HSE06@PBE run on MgZnTe2 (space group P3m1), (11-20) surface, 8.8 Å film finished: IP = 6.08 eV
DFT (LDA) run on CdSnPAs (space group R3m), (11-20) surface, 8.5 Å film (remark: doubtful: it includes the strain energy of another functional's geometry) finished: surface energy σ = 0.64 J m-2
DFT-PBE run on intermetallic Pt2CuAl (space group P4/mmm, no. 123), Ga_Al defect, 1 in 8 finished: substitutional energy = 0.90 eV
DFT-r2SCAN run on Ba2PCl(11-20) surface (space group R-3m, no. 166), 11.4 Å film (remark: doubtful: it includes the strain energy of another functional's geometry) finished: surface energy σ = 0.66 J m-2
DFT-PBEsol run on hexagonal nickel(II) sulfide(11-20) surface, 8.5 Å film finished: work function = 5.07 eV
DFT-PBE run on Pt10AuAlAsP (space group Pmm2, no. 25) finished: heat of formation = -0.33 eV/atom
MACE-MPA-0 (machine-learned potential) run on Ru11Rh (space group Amm2), neutral Ru vacancy (site 8 of 8), 36-atom cell, Ru-rich finished: ΔE_f = 2.88 eV
DFT-PBEsol run on Pt2GeSi, (100) film, about 7 Å thick ({110} on the underlying tetragonal axes), with Sn for the outermost Ge finished: work function = 4.41 eV